compound & space group & method & result \\
\hline
K$_3$RuH$_7$ & Fmm2 & r2SCAN & m$_e$*[010] 0.54 m0; c-axis electron effective mass 0.91 m0; effective electron mass in the a direction 1.1 m0 \\
K$_3$Ga$_3$As$_4$ & Pnna & r2SCAN+rVV10 & effective electron mass in the a direction 0.12 m0; c-axis electron effective mass 0.15 m0; m$_e$*[010] 0.21 m0 \\
Sr2BiSbO6 & C2/m & r2SCAN & m$_e$* at 6° from the ab-plane normal 0.42 m0; m$_e$*[010] 0.44 m0; effective electron mass at 6° to the a direction 0.48 m0 \\
Tl$_2$F$_3$ & C2/m & r2SCAN & electron effective mass in a direction tilted 22 degrees from the c axis 0.48 m0; m$_e$*[010] 0.73 m0; effective electron mass at 11° to the [101] direction 2.1 m0 \\
Y$_4$N$_2$Te$_3$ & Pnna & r2SCAN+rVV10 & effective electron mass in the a direction 0.85 m0; c-axis electron effective mass 1.6 m0; m$_e$*[010] 2.1 m0 \\
TlSrCrF$_6$ & Imma & r2SCAN+U & effective electron mass in the a direction 0.84 m0; c-axis electron effective mass 14 m0; m$_e$*[010] 23 m0 \\
MgIn2F8 & C2/m & r2SCAN & effective electron mass at 4° to the [10$\bar{1}$] direction 0.49 m0; m$_e$*[010] 0.50 m0; m$_e$* at 21° from the ab-plane normal 0.57 m0 \\
Y$_2$Si(PO$_4$)$_2$(P$_2$O$_7$) & P2$_1$2$_1$2 & r2SCAN & m$_e$*[010] 0.54 m0; effective electron mass in the a direction 0.57 m0; c-axis electron effective mass 0.58 m0 \\